Computed values

- tetragonal calcium niobium phosphide CaNbP (P4/nmm): PET-MAD-S 1.6 (machine-learned potential) (remark: without LO-TO splitting) highest zone-center phonon 315 cm⁻¹
- triclinic indium aluminum gallium selenide In2AlGaSe6 (P1), at 8 GPa: r2SCAN theoretical smallest direct gap 1.569 eV